DFT results

With r2SCAN, we obtain for a neutral Ir vacancy (next to 4 Co, 3 Ir and 5 Ni) in Ir2Co5Ni3 in Cm (30-atom cell) a mean outward shift of the defect site's first shell of neighbours of -0.043 Å and a largest shift of a host atom of 0.080 Å.

With PBEsol, we obtain for a neutral U-on-Cd antisite defect (UCd) in beta-UCdO4 (24-atom cell) a mean outward shift of the defect site's first shell of neighbours of -0.157 Å and a largest shift of a host atom of 0.167 Å.

Calculations on a neutral Zr-on-Hf antisite defect (ZrHf) (site 1 of 6) in Hf6Zr2C3N5 in Cm, #8 (48-atom cell) with r2SCAN yield a mean outward shift of the defect site's first shell of neighbours of 0.043 Å and a largest shift of a host atom of 0.048 Å.

With r2SCAN, we obtain for a neutral Ca-on-Ga antisite (site 2 of 3) in Ca2Pt3InGa4 in P-4m2 (30-atom cell) a mean outward shift of the defect site's first shell of neighbours of 0.192 Å and a largest shift of a host atom of 0.203 Å.

Calculations on a neutral vacancy on the Mo sublattice (VMo) (site 1 of 2) in NbMo2ReS8 in Pmm2, #25 (24-atom cell) with r²SCAN+D3(BJ) yield a mean outward shift of the defect site's first shell of neighbours of -0.012 Å and a largest shift of a host atom of 0.053 Å.

Calculations on a neutral vacancy on the As sublattice (VAs) (site 4 of 5) in As5Te7I in P1, #1 (26-atom cell) with r²SCAN+D3(BJ) yield a mean outward shift of the defect site's first shell of neighbours of -0.016 Å and a largest shift of a host atom of 0.367 Å.

Calculations on a neutral Hf vacancy (8-fold site) in Hf3Ru4Fe in P4/mmm (32-atom cell) with r2SCAN yield a mean outward shift of the defect site's first shell of neighbours of 0.011 Å and a largest shift of a host atom of 0.121 Å.

Calculations on a neutral vacancy on the Au sublattice (VAu) (next to 10 Au and 2 Pt) in PtAu7 in Fm-3m, #225 (32-atom cell) with r2SCAN yield a mean outward shift of the defect site's first shell of neighbours of -0.056 Å and a largest shift of a host atom of 0.076 Å.

With r2SCAN, we obtain for a neutral vacancy on the Au sublattice (VAu) in BaAu3Ga2 in P6/mmm, #191 (36-atom cell) a mean outward shift of the defect site's first shell of neighbours of -0.017 Å and a largest shift of a host atom of 0.208 Å.

With r2SCAN, we obtain for a neutral vacancy on the Cs sublattice (VCs) in CsK3Au2Sb2 in Pm, #6 (32-atom cell) a mean outward shift of the defect site's first shell of neighbours of -0.147 Å and a largest shift of a host atom of 0.979 Å.

With PBEsol, we obtain for a neutral Co-on-Fe antisite defect (CoFe) (site 1 of 6) in Fe14CoGe in Cmmm, #65 (32-atom cell) a mean outward shift of the defect site's first shell of neighbours of -0.002 Å and a largest shift of a host atom of 0.004 Å.

With r2SCAN, we obtain for a neutral vacancy on the H sublattice (VH) (site 2 of 2) in Cs2PtH4 in P42/mnm, #136 (28-atom cell) a mean outward shift of the defect site's first shell of neighbours of 0.036 Å and a largest shift of a host atom of 0.036 Å.

Calculations on a neutral Cu-on-Al antisite defect (CuAl) in Cu7Al in Fm-3m, #225 (32-atom cell) with r2SCAN yield a mean outward shift of the defect site's first shell of neighbours of -0.013 Å and a largest shift of a host atom of 0.013 Å.

Calculations on a neutral Si-on-Rh antisite defect (SiRh) in LaRhSiN in P4/nmm, #129 (32-atom cell) with r2SCAN yield a mean outward shift of the defect site's first shell of neighbours of 0.070 Å and a largest shift of a host atom of 0.071 Å.

Calculations on a neutral Au vacancy in BaAu3Si in R3 (35-atom cell) with PBEsol yield a mean outward shift of the defect site's first shell of neighbours of 0.148 Å and a largest shift of a host atom of 0.583 Å.

Calculations on a neutral vacancy on the Zr sublattice (VZr) in ZrTaC2 in C2/m, #12 (32-atom cell) with PBEsol yield a mean outward shift of the defect site's first shell of neighbours of 0.053 Å and a largest shift of a host atom of 0.090 Å.

With r2SCAN, we obtain for a neutral Al-on-Cu antisite in PtAgCuAl3 in Pmm2 (24-atom cell) a mean outward shift of the defect site's first shell of neighbours of 0.098 Å and a largest shift of a host atom of 0.184 Å.

Calculations on a neutral Nb vacancy in LiAg2NbSe4 in P-42m (32-atom cell) with r2SCAN yield a mean outward shift of the defect site's first shell of neighbours of -0.566 Å and a largest shift of a host atom of 0.747 Å.

Calculations on a neutral vacancy on the Zn sublattice (VZn) (14-fold site) in TaCu2Zn3 in P4/mmm, #123 (24-atom cell) with r2SCAN yield a mean outward shift of the defect site's first shell of neighbours of -0.056 Å and a largest shift of a host atom of 0.096 Å.

Calculations on a neutral vacancy on the Se sublattice (VSe) (site 2 of 6) in Pb6SnSSe6 in Cm, #8 (42-atom cell) with r2SCAN yield a mean outward shift of the defect site's first shell of neighbours of -0.114 Å and a largest shift of a host atom of 0.195 Å.

Calculations on a neutral vacancy on the W sublattice (VW) (site 2 of 2) in Ti2TaW2N5 in P3m1, #156 (40-atom cell) with r2SCAN yield a mean outward shift of the defect site's first shell of neighbours of 0.074 Å and a largest shift of a host atom of 0.181 Å.

With r2SCAN, we obtain for a neutral vacancy on the Si sublattice (VSi) in RhPtSi in F-43m, #216 (48-atom cell) a mean outward shift of the defect site's first shell of neighbours of -0.040 Å and a largest shift of a host atom of 0.069 Å.

With r2SCAN, we obtain for a neutral Cu-on-Al antisite defect (CuAl) in TiCuAl in P-6m2, #187 (36-atom cell) a mean outward shift of the defect site's first shell of neighbours of 0.001 Å and a largest shift of a host atom of 0.069 Å.

With r2SCAN, we obtain for a neutral Si-on-Co antisite defect (SiCo) in Cu2CoSiO5 in C2/m, #12 (36-atom cell) a mean outward shift of the defect site's first shell of neighbours of -0.309 Å and a largest shift of a host atom of 0.433 Å.

Calculations on a neutral vacancy on the N sublattice (VN) (site 1 of 5) in Hf4Ti2CN5 in P3m1, #156 (48-atom cell) with r2SCAN yield a mean outward shift of the defect site's first shell of neighbours of 0.110 Å and a largest shift of a host atom of 0.112 Å.

Calculations on a neutral vacancy on the Sn sublattice (VSn) in AgCu2SnSe4 in I-42m, #121 (32-atom cell) with r2SCAN yield a mean outward shift of the defect site's first shell of neighbours of -0.149 Å and a largest shift of a host atom of 0.262 Å.

Calculations on a neutral Ba vacancy (next to 8 Ba) in Ba5Ca in P4/mmm (24-atom cell) with r2SCAN yield a mean outward shift of the defect site's first shell of neighbours of -0.122 Å and a largest shift of a host atom of 0.166 Å.

Calculations on a neutral S vacancy (next to 1 Mo and 2 Ta) in Ta2MoVS8 in Pmm2 (24-atom cell) with r²SCAN+D3(BJ) yield a mean outward shift of the defect site's first shell of neighbours of 0.039 Å and a largest shift of a host atom of 0.110 Å.

With r2SCAN, we obtain for a neutral Co-on-Ti antisite defect (CoTi) in Ti2CoNi2Si4 in P-3m1, #164 (36-atom cell) a mean outward shift of the defect site's first shell of neighbours of -0.050 Å and a largest shift of a host atom of 0.091 Å.

Calculations on a neutral vacancy on the Ag sublattice (VAg) (site 1 of 3) in LaAg6Al6 in C2/m, #12 (26-atom cell) with r2SCAN yield a mean outward shift of the defect site's first shell of neighbours of -0.008 Å and a largest shift of a host atom of 0.106 Å.

With r2SCAN, we obtain for a neutral Y-on-Rh antisite in Y2Rh3Au in R-3m (24-atom cell) a mean outward shift of the defect site's first shell of neighbours of 0.016 Å and a largest shift of a host atom of 0.178 Å.

With r2SCAN, we obtain for a neutral vacancy on the Nb sublattice (v_{Nb}) (site 1 of 3) in TaNb3VN5 in P3m1, #156 (40-atom cell) a mean outward shift of the defect site's first shell of neighbours of 0.069 Å and a largest shift of a host atom of 0.157 Å.